Q: What does B3LYP-D4/C-PCM give for the fourth transition state in the aqueous cleavage of the Si-N bond of SiF3-NHSiH3 (a cluster model of silicon nitride) by HF with acetic acid (3 further explicit waters, etchant at 1 mol/L, its parts already together, associative path; at this point: Si-N breaks and H transfer)?
A: The silicon–nitrogen separation along the bond to the leaving group is 3.205 Å and the imaginary frequency (absolute value) is 53 cm-1.

Task: estimate the harmonic transition-state theory on RPBE//rev-vdW-DF2 result for the carbon-depositing step CCCC* → CCC* + C* on silicon-terminated NiSi₂(111) (remark: the surface itself rearranges; a much lower path may exist).
Answer: log10 k_fwd (s⁻¹) at 200 °C -8.8, log10 k_fwd (s⁻¹) at 300 °C -4.8 and log10 k_fwd (s⁻¹) at 400 °C -2.1

Q: What does r2SCAN+rVV10 give for the (100) 180° DW in the tetragonal phase of Pb₀.₆₆₇Sr₀.₃₃₃TiO₃ (180-site random alloy, single realization) (remark: not checked against measurements)?
A: The domain wall energy is 65 mJ/m².

Task: estimate the rev-vdW-DF2 result for the Sc(CH₃NCH₂)* → Sc* + CH₃NCH₂* step on aluminum/scandium-terminated Al₃Sc(111) (remark: this method missed its lab check; the saddle is mainly another motion than the bond's breaking).
Answer: barrier height from the adsorbed reactant to the transition state 0.98 eV

Task: estimate the RPBE//rev-vdW-DF2 result for the reaction SiI2OC(CH3)(CHC(CH3)(O))* → SiIOC(CH3)(CHC(CH3)(O))* + I* on Co/Si-terminated CoSi(100) (remark: not checked against measurements; an adsorbate has partly split; close to its periodic image, so may depend on the cell's size).
Answer: reaction energy E_rxn, non-interacting separate adsorbates -0.21 eV

Task: estimate the r2SCAN+rVV10 result for O-deficient orthorhombic Pca2_1 HfO₂ with uncompensated vacancies on 1.56% of the O sites (unstrained Hf₃₂O₆₃ supercell).
Answer: mean Hf charge state from Bader partitioning, positive for electron loss 2.69 e and mean O charge state from Bader partitioning, positive for electron loss -1.37 e

Q: What does r²SCAN give for an O atom (bonded to 1 Ga and 2 Zn; 3.62 Å from the defect) at interstitial H (charge +1; as a hydroxyl; nearest metals Ga at 2.5 Å, Zn at 2.5 Å, Zn at 2.5 Å, Zn at 2.6 Å and Zn at 2.9 Å) in amorphous InGaZnO_x (In/Ga/Zn molar ratio 1/1/4) (remark: such values missed their lab check; a learned potential made the glass)?
A: The C_Q(¹⁷O) is 5.54 MHz and the asymmetry parameter of the nuclear quadrupole interaction is 0.49.

Q: What does optB88-vdW//rev-vdW-DF2 give for HCOO/Ir(111) (remark: the same calculation in rev-vdW-DF2 missed its lab check)?
A: The formation energy (gas-phase references: H₂O, CH₄, H₂) is 0.99 eV.

Task: estimate the r²SCAN result for interstitial H in amorphous In2O3 (charge -1, with H bonded to In at 1.83 Å, In at 2.23 Å, and 2.67 Å from the nearest O) (remark: a learned potential made the glass; this method's wavenumbers just missed their lab check).
Answer: highest H vibrational frequency in the harmonic approximation 1420 cm-1 and net atomic charge of H from Bader analysis -0.45 e

Q: What does r2SCAN + harmonic transition-state theory give for a-HfO₂/a-InGaZnO₄ interface with a nearby oxygen vacancy (0.8 Å into the amorphous InGaZnO4 from interface 1, total charge +2, reaction: H in the O vacancy + H on a nearby anion → the vacancy + H2) (remark: one path at one site in one model; only H's modes are counted; no tunnelling; not checked against measurements)?
A: The deuterium kinetic isotope effect (kH/kD) on the forward rate constant at 125 °C is 4.0, the deuterium kinetic isotope effect (kH/kD) on the forward rate constant at 400 °C is 2.4, the KIE (kH/kD) of the reverse reaction at 125 °C is 2.4 and the KIE (kH/kD) of the reverse reaction at 400 °C is 2.1.

Task: estimate the r²SCAN result for polar orthorhombic Hf₀.₅Zr₀.₅O₂ with Ge substituting for 9.38% of the cations (zero stress, single Zr₁₅Hf₁₄Ge₃O₆₄ SQS, single domain, axis 1 ∥ long axis, axis 3 ∥ P (fluorite reference)) (remark: not checked against measurements).
Answer: effective piezoelectric coefficient d33,f of a clamped film along c -6.20 pm/V

Task: estimate the PBE0-D3(BJ)/SMD//B3LYP-D4 result for the aqueous-phase hydrolysis of the Si-C linkage by H₃O⁺ in the SiF₃-CH₃ cluster representing a low-κ organosilicate dielectric (3 extra explicit H2O, [etchant] = 1 M, associative pathway) (remark: this method missed its lab check; the change with temperature is unreliable; probably too high, as the hydronium must stay beside the bond).
Answer: log10 of the per-bond transition state theory rate in s⁻¹ at 80 °C in 1 M etchant -15.2 and log10 of the per-bond transition state theory rate in s⁻¹ at 160 °C in 1 M etchant -12.0

Q: What does r²SCAN give for an O atom (bonded to 1 In, 1 Ga and 1 Zn; 2.63 Å from the defect) at an O vacancy holding one H (charge +1; as H on metal; the missing O was bonded to 3 In; nearest metals In at 2.0 Å, In at 2.2 Å, In at 2.2 Å, Ga at 3.0 Å and Zn at 3.1 Å) in amorphous InGaZnO_x (In/Ga/Zn molar ratio 4/2/3) (remark: such values missed their lab check; a learned potential made the glass; the sign means little, as η is near 1)?
A: The C_Q(¹⁷O) is -5.38 MHz and the asymmetry parameter of the nuclear quadrupole interaction is 1.

Q: What does transition-state theory on optB88-vdW//r2SCAN+rVV10 give for the reaction Ru(tmm)(CO)3 → Ru(tmm)(CO)2* + CO (Ru(tmm)(CO)3 = tricarbonyl(trimethylenemethane)ruthenium) at a full inhibitor layer of acetylacetone (enol) (bound by Hacac + OH* → C5H7O2* + H2O; 3.3 per nm²) on amorphous HfO₂ surface with an OH density of 6.7 nm⁻² (at a gas pressure of 10 Pa, in a 1.19 nm² simulation cell) (remark: not checked against measurements; from a constrained structure, not a true saddle; one patch of a glass that a learned potential made; the final products' energy is unknown; with estimated vibrations)?
A: The log10(net TOF / s⁻¹) at 150 °C, without competing reactions is -41.5, the log10(net TOF / s⁻¹) at 250 °C, without competing reactions is -33.7 and the log10(net TOF / s⁻¹) at 350 °C, without competing reactions is -28.3.

Task: estimate the transition-state theory on r2SCAN+rVV10 result for the reaction O-H* + MoO2Br2 → O-MoO2Br* + HBr on methylated amorphous SiO2 (a model of SiOCH), with 2.8 Si-CH3 and 1.4 OH per nm² (1.45 nm² cell, gas at 10 Pa) (remark: not checked against measurements; one patch of a glass that a learned potential made; the slab may have a lower form).
Answer: Arrhenius desorption energy E_des of the gaseous product, T = 250 °C 0.24 eV, log10 of the pre-exponential factor for product desorption in s⁻¹ at 250 °C 14.6 and base-10 logarithm of the product desorption rate constant in s⁻¹ at 250 °C 12.3

Task: estimate the r²SCAN result for an O atom (bonded to 1 In, 1 Ga and 1 Zn at 1.82 to 2.05 Å) in amorphous In-Ga-Zn oxide (In:Ga:Zn = 1:3:2) (defect-free, quenched sample 3) (remark: such values missed their lab check; a learned potential made the glass).
Answer: C_Q(¹⁷O) 4.57 MHz and asymmetry parameter of the nuclear quadrupole interaction 0.73

Q: What does RPBE//rev-vdW-DF2 give for NO/θ-CuAl₂(001), Al-terminated surface (cell cross-section 1.46 nm^2) (remark: not checked against measurements; the surface itself rearranges)?
A: The ΔE_ads per adsorbate (mean, 5.5 nm^-2, negative = exothermic) is -3.07 eV and the ΔE_ads per adsorbate (mean, 6.8 nm^-2, negative = exothermic) is -2.89 eV.

Task: estimate the LAK on r2SCAN geometries result for an In atom (bonded to 4 O; 3.35 Å from the defect) at interstitial H (charge -1; as H on metal; nearest metals In at 1.7 Å, Ga at 2.9 Å, In at 3.0 Å, In at 3.4 Å and In at 3.4 Å) in amorphous InGaZnO_x (In/Ga/Zn molar ratio 3/1/2) (remark: such values missed their lab check, which had only other elements; a learned potential made the glass; usually not the lowest form at this charge; the sign means little, as η is near 1).
Answer: ¹¹⁵In NMR quadrupolar coupling parameter C_Q -270 MHz

Q: What does PBEsol ΔSCF on r2SCAN+rVV10 geometries give for a surface Ga atom (bonded to 3 O, and to C of the adsorbate; 1.9 Å below the adsorbate-free surface's top heavy atom) beside reacted AlMe3 (split into C2H6Al (on O) and CH3 (on Ga)) on OH-terminated amorphous InGaZnO₄ (6.9 OH nm⁻²) (at a coverage of 0.86/nm²) (remark: its lab check passed, but had no case like this; one small patch, and a learned potential made the glass; the surface is metastable, as it has a lower form; other products may be lower)?
A: The Ga 2p3/2 BE shift from the substrate signal is -0.05 eV.

Task: estimate the HSE06-D3(BJ)//r2SCAN+rVV10 with a ωB97M-V cluster correction result for the reaction N-H* + MoF6 → N-MoF5* + HF (first ligand exchange) on β-Si₃N₄(0001) surface with 6.0 NH₂/nm² and 6.0 NH/nm² (periodic surface cell, 1.50 nm²) (remark: not checked against measurements).
Answer: adsorption energy before reaction (negative if bound) -1.07 eV

Task: estimate the r2SCAN+rVV10 result for wurtzite Al₀.₆₇Sc₀.₃₃N alloyed with Si at 8.33% of the metal sites and C at 8.33% of the non-metal sites (fully relaxed, single Al₂₈Sc₁₆Si₄C₄N₄₄ SQS, single domain) (remark: not checked against measurements).
Answer: piezoelectric tensor component e33 2.78 C/m2, piezoelectric tensor component e31 -0.79 C/m2, piezoelectric tensor component e15 -0.22 C/m2 and clamped-film piezoelectric coefficient e31,f -2.52 C/m2

Q: What does r2SCAN with spin–orbit coupling give for LaNi2Ge2 (space group I4/mmm) (r2SCAN structure)?
A: The Fermi velocity averaged over the Fermi surface is 4.84 ×10⁵ m/s.

Q: What does PBEsol on HSE06 geometries give for the model's 5 O atoms bonded to three Zn and one Hf in the amorphous InGaZn4O7 in a stack of amorphous InGaZn₄O₇ with an amorphous HfO₂ overlayer (remark: atoms' shifts narrowly missed their lab check; one small model of the interface)?
A: The average initial-state O 1s core-level shift relative to the mean binding energy inside the amorphous InGaZn₄O₇ is -0.24 eV, the lower end of the range of initial-state O 1s binding energy shifts from the average line inside the amorphous InGaZn₄O₇ is -0.66 eV and the highest initial-state contribution to the oxygen 1s binding-energy shift relative to the mean line inside the a-InGaZn₄O₇ is 0.05 eV.

Q: What does HSE06-D3(BJ)//r2SCAN+rVV10 give for the reaction Si-H* + SiH3Cl → Si-SiH2Cl* + H2 on Si(110) covered by a monolayer of hydrogen (one atom bound to each uppermost Si) (simulation cell cross-section 1.25 nm²) (remark: r2SCAN+rVV10 missed its lab check on barriers)?
A: The ETS − EIS, with the adsorbed state as initial state (IS) is 2.10 eV and the ETS relative to the separated reactants is 1.81 eV.